Computed values

r2SCAN meta-GGA predicts that KAgC2 (P4/mmm) has a calculated electronic band gap of 2.53 eV.